Computed values

gas-phase reaction Al(iBu)3 → Al(iBu)2 + iBu by r2SCAN-D4//PBE0-D3(BJ) (remark: not checked against measurements) -> BDE at 298 K 301.8 kJ mol⁻¹
gas-phase reaction Hf(OMe)4(CO) → Hf(OMe)4 + CO by CCSD(T)//PBE0-D3(BJ) (remark: not checked against measurements) -> BDE at 298 K 5.0 kJ mol⁻¹
gas-phase reaction AlBr3(py) → AlBr3 + pyridine, py: pyridine by PBE0-D3(BJ) (remark: this method missed its lab check) -> BDE at 298 K 167.1 kJ mol⁻¹, ΔS of reaction at T = 298 K and p = 1 bar 160 J/(mol K)
the gas-phase reaction BCl2(hmds) → BCl2 + hmds, hmds: bis(trimethylsilyl)amido by PBE0-D3(BJ) (remark: not checked against measurements) -> BDE at 298 K 531.6 kJ mol⁻¹, ΔS of reaction at T = 298 K and p = 1 bar 219 J/(mol K)